{"compound": "Ba₂ThTiS₆", "space_group": "C2/m", "method": "r2SCAN+rVV10", "electron effective mass [mₑ]": 0.84}